First-principles data

We ran r²SCAN on AsCSe₂Y₄ (space group P2/m, monoclinic) and found that its ε″ (interband, 3 eV) is 5.0 and its ε″ (interband, 5 eV) is 8.3.
When FeZn₇ (space group Fm3̄m, cubic) is calculated with r²SCAN, the reflectivity at 450 nm is 67 %, the reflectivity at 550 nm is 60 %, the reflectivity at 633 nm is 65 % and the reflectivity at 650 nm is 66 %.
When Cs2AlHF4 (space group P4/mmm) is calculated with r²SCAN, the conduction-band effective mass parallel to the ab plane is 0.71 m_0 and the effective mass of electrons along the crystallographic c axis is 1.6 m_0.
When rubidium fluorosulfite (space group P2₁/m, monoclinic) is calculated with HSE, the calculated lowest direct bandgap is 5.80 eV and the calculated E_g (with SOC) is 5.80 eV.
We ran r²SCAN on HKO₅Si₂ (space group Pnma, orthorhombic) and found that its volume is 13.4 Å³/atom.
We ran r²SCAN on BaCu₂S₄Zr (space group I222, orthorhombic) and found that its Cu quadrupolar coupling magnitude is 46.6 MHz, its maximum copper nuclear quadrupole resonance (NQR) frequency is 23.3 MHz, its main component V_zz of the EFG tensor at Zr is -3.35 ×10²¹ V/m², its quadrupole asymmetry parameter for zirconium is 0.18, its Zr quadrupolar coupling magnitude is 14.2 MHz and its maximum zirconium nuclear quadrupole resonance (NQR) frequency is 4.24 MHz.
When MgNiO₉Ti₃Zn (space group P3, trigonal) is calculated with r2SCAN+U, the VB effective density of states at 300 K is 6.5e+20 cm⁻³, the separation of the two highest valence bands in the VBM spin channel is 0.00 eV and the E_VBM − E_VBM(opposite spin) is 0.05 eV.
When MnPd₉Ti₂ (space group P4/mmm, tetragonal) is calculated with r²SCAN (remark: metallic, and in good metals electrons carry most of the heat), the B/G ratio is 2.44, the longitudinal wave speed c_L is 5.20 km/s, the v_t is 2.68 km/s, the average sound velocity is 3.00 km/s, the T_D is 364 K and the amorphous limit of the lattice thermal conductivity is 0.97 W/m·K.